At the r2SCAN level, TmFe6Sn6 (space group P6/mmm) shows an average Bader charge of Tm of 1.46 e, an average Bader charge of Fe of 0.01 e and an average Bader charge of Sn of -0.25 e.
At the r2SCAN level, Pd6CuZn5 (space group Cmmm) shows an average Bader charge of Pd of -0.44 e, an average Bader charge of Cu of 0.19 e and an average Bader charge of Zn of 0.48 e.